First-principles data

crystal; space group; theory; result; experimental value
CsCrF3; C2/c; r2SCAN+U+rVV10; net moment 0.00 μB/atom; -
thulium gallium oxide (TmGaO3); P63/mmc; r²SCAN; "density 7.96 g/cm³; energy above competing phases 34 meV/atom"; -
potassium silver fluoride (KAgF4); I4/mcm; r²SCAN; "density 3.76 g/cm³; energy above competing phases -75 meV/atom; cohesive energy 3.13 eV/atom"; density = 3.81 g/cm³ (KBrF4 type, powder, X-ray density)
Cs2CaTiF6; Fm-3m; r²SCAN; "largest atomic moment 1.41 μB; magnetisation 0.13 T; lead of parallel spins over the best other order 0.0 meV per magnetic atom"; -
PtPoO4; C2/m; r2SCAN+rVV10; "density 9.17 g/cm³; energy above competing phases 155 meV/atom; cohesive energy 4.09 eV/atom"; -
niobium vanadium oxide (NbVO5); P-1; HSE; calculated band gap 3.22 eV; -
iron nickel carbide (Fe6Ni2C); Fm-3m; r²SCAN; "largest atomic moment 2.50 μB; magnetisation 1.98 T; size of the spin polarisation at Fermi level 54 %; lead of parallel spins over the best other order 126 meV per magnetic atom"; -
tetragonal DyOCl; -; GGA-PBE; "density 6.90 g/cm³; energy above competing phases 43 meV/atom"; -